Q: What does r2SCAN+rVV10 give for hexagonal KReN₂ (space group P6₃/mmc)?
A: The cell volume per atom is 11.8 Å^3/atom.

Q: What does r2SCAN meta-GGA give for alpha-lithium metagallate (space group R3̄m)?
A: The magnetic moment per atom is 0.00 μB per atom.

Q: What does r2SCAN meta-GGA give for zinc-blende mercury(II) telluride?
A: The theoretical density is 7.68 g cm⁻³, the formation energy with respect to competing phases is -200 meV per atom, the E_coh is 1.57 eV atom⁻¹ and the density of states at the Fermi level is 0.01 per eV per atom.
In the lab, it shows a density of 8.079 g/cm³ (single crystal, 290 K) and a cohesive energy of 71.7 kcal/mol.

Q: What does r2SCAN+U+rVV10 give for trigonal WTcBr₆ (space group P3̄1m)?
A: The largest local moment is 1.91 μB and the μ_0M_s is 0.00 T.